[r²SCAN+SOC] ScSnTe (P4/nmm), (100) surface, 10.1 Å film: E_surf = 0.79 J m⁻²